Calculations on the gas-phase ion-pair dissociation e⁻ + SnF3Cl → SnF3⁺ + Cl⁻ + e⁻ with r2SCAN-D4//ωB97X-D3(BJ) (remark: not checked against measurements) yield a thermodynamic threshold energy at 0 K of 10.12 eV.
Calculations on the AsClBr + Br⁺ + 2e⁻ channel in the electron ionization of gas-phase AsClBr2 with r2SCAN-D4//ωB97X-D3(BJ) (remark: not checked against measurements) yield a thermodynamic threshold energy at 0 K of 14.42 eV.
With ωB97M-V//ωB97X-D3(BJ), we obtain for the gas-phase dissociative electron attachment e⁻ + SnMe2Br2 → SnMeBr2 + CH3⁻ (remark: not checked against measurements) a thermodynamic threshold energy at 0 K of 2.81 eV.
Calculations on electron-impact cracking of WF5Cl gas to WF5⁺ + Cl + 2e⁻ with B2GP-PLYP-D3(BJ)//ωB97X-D3(BJ) (remark: not checked against measurements) yield a thermodynamic threshold energy at 0 K of 12.32 eV.
Calculations on the gas-phase dissociative electron attachment e⁻ + IrCp(CO)(PMe3) → IrCp(CO)⁻ + PMe3 with PBE0-D3(BJ)//ωB97X-D3(BJ) (remark: not checked against measurements) yield a thermodynamic threshold energy at 0 K of 1.63 eV.
With ωB97M-V//ωB97X-D3(BJ), we obtain for the gas-phase dissociative electron attachment e⁻ + SiMeCl2 → SiMeCl + Cl⁻ (remark: not checked against measurements) a thermodynamic threshold energy at 0 K of -0.34 eV.
Calculations on the gas-phase dissociative electron attachment e⁻ + Ru(Me-amd)(CO)2 → Ru(CO)2⁻ + Me-amd (Me-amd: N,N'-dimethylacetamidinato) with ωB97M-V//ωB97X-D3(BJ) (remark: not checked against measurements) yield a thermodynamic threshold energy at 0 K of 2.83 eV.
Calculations on the gas-phase dissociative electron attachment e⁻ + AsH(iPr) → AsH + iPr⁻ with PBE0-D3(BJ)//ωB97X-D3(BJ) (remark: not checked against measurements) yield a thermodynamic threshold energy at 0 K of 2.65 eV.
Calculations on the gas-phase ion-pair formation e⁻ + SiH3(NHMe) → SiH3⁻ + NHMe⁺ (rearranged) + e⁻ with B2GP-PLYP-D3(BJ)//ωB97X-D3(BJ) (remark: not checked against measurements) yield a thermodynamic threshold energy at 0 K of 8.76 eV.
Calculations on the gas-phase ion-pair dissociation e⁻ + AlCl(NH2) → Al(NH2)⁺ + Cl⁻ + e⁻ with ωB97M-V//ωB97X-D3(BJ) (remark: not checked against measurements) yield a thermodynamic threshold energy at 0 K of 8.06 eV.
Calculations on the gas-phase ion-pair formation e⁻ + GeH2(NCMe) → GeH2⁻ + MeCN⁺ + e⁻ (NCMe: acetonitrile) with PBE0-D3(BJ)//ωB97X-D3(BJ) (remark: not checked against measurements) yield a thermodynamic threshold energy at 0 K of 11.39 eV.
Calculations on the gas-phase dissociative electron attachment e⁻ + BFI → BI⁻ + F with PBE0-D3(BJ)//ωB97X-D3(BJ) (remark: not checked against measurements) yield a thermodynamic threshold energy at 0 K of 5.07 eV.